Computed values

crystal & case & theory & remark & ¹⁷O quadrupolar coupling constant C_Q [MHz] \\
\hline
amorphous indium gallium zinc oxide with an atomic ratio of In:Ga:Zn = 10:1:1 & O atom (bonded to 3 In and 1 Zn; 3.17 Å from the defect) at interstitial H (charge -1; as a hydroxyl; nearest metals In at 2.3 Å, Zn at 2.4 Å, In at 2.5 Å, In at 2.7 Å and In at 2.9 Å) & HSE06 on r²SCAN geometries & such values missed their lab check; a learned potential made the glass; it may ionize in a larger cell; metals trap two of the electrons, and in HSE06 such forms are almost never as stable as charge +1; includes a lasting rearrangement of the glass & 3.45 \\